DFT results

NiMo5 in Cmmm; SevenNet-l3i5 (machine-learned potential); E_f 0.0 eV per atom